Calculated properties

compound & space group & theory & theoretical band gap [eV] \\
\hline
ScYO2Te & #107 & HSE06 hybrid DFT & 1.08 \\